La2AlMoO6 in P21/c | r2SCAN+U | ρ 6.75 g/cc | E_compound − E_competing phases 28 meV/atom
NiO(OH)2 in P212121 | r2SCAN+U | bulk modulus B_0 54 GPa
ZrCuSiAs-type LaZnAsO, (102) face, slab: large | RPBE | adsorption energy of atomic carbon at the GGA-RPBE level 4.61 eV
OsIr in Pmma | r2SCAN | formation energy per atom 0.0 eV per atom
T2-MgAl2C2, H interstitial defect (H_i) | r2SCAN | binding energy of a single interstitial H atom -2.10 eV | V(host + one H atom) − V(host) 4.2 Å³ | change in total magnetization of the cell upon insertion of one H atom 0.00 μ_B
TlNbO4 in P21212 | r2SCAN | magnetization M 0.0 μB per atom
Ta3ReSb12O32 in P1 | r2SCAN | formation energy per atom -1.8 eV per atom
Mg15BeSnSi15As24P8 in P1, (110) face | r2SCAN | specific surface energy 0.8 J m-2